{"compound": "A-La2O3", "system": "antimony at the lanthanum position, charge +1, spin 1/2, about C3v symmetry, nucleus: Sb with 4 O at 1.99 Å, part of the defect and with the most spin", "method": "DD-PBE0 on HSE06 geometries", "remark": "this charge is never the stable one; the isotropic part lacks core polarization", "isotropic ¹²¹Sb hyperfine coupling a [MHz]": 7796, "axial ¹²¹Sb hyperfine coupling b (A∥ = a + 2b) [MHz]": 193}